Calculated properties

## substitutional S on the site of a threefold N with three Ga neighbours, near an interface of SiO2 on polar GaN, 1.1 Å deep in GaN, interface 2, N-face (000-1) GaN/SiO2
TASK results
remark: one site in one model; the defect moves or rebonds away from this site; the same calculation in HSE06 missed its lab check
transition level above valence band of GaN (+2/0): 0.32 eV

## nitrogen vacancy with an added hydrogen atom near the interface of Al2O3 deposited on GaN(0001), 1.5 Å deep in GaN, interface 1, Ga-face (0001) GaN/Al2O3
TASK results
remark: one site in one model; a metastable level in HSE06; the passivant doesn't stay bonded at the defect; includes a wider rearrangement of the stack; its depth differs with its charge; the same calculation in HSE06 missed its lab check
transition level above valence band of GaN (+4/+3): 1.90 eV
transition level above valence band of GaN (+2/+1): 2.81 eV